We ran rev-vdW-DF2 on InB2N3 in Amm2 (remark: doubtful: the gap is so narrow that the bands may be inverted) and found that its harmonic mean of the directional hole effective masses is 0.582 m₀.

When triclinic SSeTe2Zn4 in No. 1 is calculated with PBE+D4, the harmonic mean of the directional hole effective masses is 0.218 m₀.

We ran WC on monoclinic V2O5 (vanadium pentoxide) in No. 8 (constrained to the Ta2O5 lattice) (remark: doubtful) and found that its harmonic mean of the directional hole effective masses is 1.510 m₀.

We ran BLYP on trigonal Cd2MgS4Zn in No. 156 (-1% strain applied along the [1-100] axis) and found that its harmonic mean of the directional hole effective masses is 0.503 m₀.